| Crystal | Space group | Method | Remark | E_form [eV atom⁻¹] |
|---|---|---|---|---|
| Ga4Al2Sb2PN3 | Pm | r2SCAN meta-GGA | doubtful: it includes the strain energy of another functional's geometry | -0.26 |